Calculated properties

Within SOGGA, Pb4Zn2Se3Te3 [No. 12] (under an applied pressure of 1.5 GPa) is found to have a theoretical band gap of 0.0 eV. Within DFT (PBEsol), LuTaSe4 [No. 13] is found to have a hole mass (harmonic mean over directions) of 0.255 m_e and a median energy of the optical transitions of 2.514 eV. Within LAK, SrNiSO6 [No. 149] (-0.5% (0001) biaxial strain) is found to have a theoretical band gap of 1.9 eV. Ta6WMo [No. 139] (+1% biaxial strain parallel to (110), zero out-of-plane strain) was studied in r2SCAN meta-GGA, where its density of states within about 0.2 eV of the Fermi level equals 1.086 states/eV per atom, its energy relative to the unstrained cell equals 5.290 meV/atom and its mean in-plane stress, positive in tension equals 4.593 GPa. SiGeO4 [No. 82] was studied in DFT (PBEsol), where its volume equals 15 Å³ per atom. Ba2Pd4AuP3 [No. 115] was studied in optPBE-vdW, where its theoretical band gap equals 0.0 eV. Within DFT-LDA, CdIrLi2 [No. 139] (remark: doubtful) is found to have a density of states within about 0.2 eV of the Fermi level of 0.340 states/eV per atom and a mean Fermi velocity of 6.275 10⁵ m/s. Within PET-OMAD-S (machine-learned potential), Zn2CdHgSe4 [No. 121] is found to have a bulk modulus of 56 GPa. Sc2InAgSe4 [No. 10] was studied in DFT-LDA, where its volume equals 22 Å³ per atom. Within PET-MAD-S 1.6 (machine-learned potential), cubic K2SnCl6 [Fm-3m] (-1.5% uniaxial strain along [110]) is found to have an energy relative to the unstrained cell of 0.507 meV/atom and a uniaxial stress, positive in tension of -0.419 GPa. SnMo2S4Te2 [No. 8] was studied in HSE06 hybrid DFT (remark: doubtful), where its theoretical smallest direct gap equals 0.782 eV. Within MACE-MPA-0 (machine-learned potential), Ti6CoGa2 [No. 189] is found to have a shear modulus (Hill average) of 49.13 GPa, a Young's modulus (Hill average) of 128.4 GPa, an elastic constant C11 of 178.5 GPa, an elastic constant C12 of 80.82 GPa, an elastic constant C13 of 86.61 GPa and an elastic constant C33 of 138.3 GPa. Ti2TaMo5 [No. 139] was studied in OFR2, where its theoretical band gap equals 0.0 eV. Ba2CoNaN [No. 123] was studied in BEEF-vdW, where its bulk modulus equals 39 GPa. TaMoCo4Al2 [P4/mmm] was studied in WC (remark: doubtful: it includes the strain energy of another functional's geometry), where its energy of formation equals -0.3 eV per atom. C4H5F3O3 [No. 2] (under an applied pressure of 3 GPa) was studied in HSE06+D3, where its theoretical smallest direct gap equals 6.846 eV. BaLuAgS3 [No. 63] (+0.5% (001) biaxial strain) was studied in DFT (PBEsol), where its mean electron mass equals 0.65 electron masses. Within r2SCAN meta-GGA, RuCo2CuAl4 [No. 139] (-1.5% (001) biaxial strain) is found to have a strain normal to the (001) plane of 1.704 %. Sn5SiGe6 [P3m1] was studied in GFN1-xTB (tight binding), where its bulk modulus equals 62 GPa. Within HSE06 hybrid DFT, Ca5PdAg4 [No. 123] (remark: without LO-TO splitting) is found to have a top optical phonon of 211 cm⁻¹. RbCsAg2Te2 [P-3m1] was studied in B3PW91, where its theoretical smallest direct gap equals 1.694 eV. Within LMBJ, MgCdSnPbS4 [I-4] is found to have a theoretical smallest direct gap of 1.923 eV. C9H8BrNTe [P-1] was studied in DFT-LDA, where its theoretical band gap equals 0.8 eV. Hf2Co3NiSi4 [No. 115] was studied in DFT-LDA (remark: without LO-TO splitting), where its top optical phonon equals 536 cm⁻¹.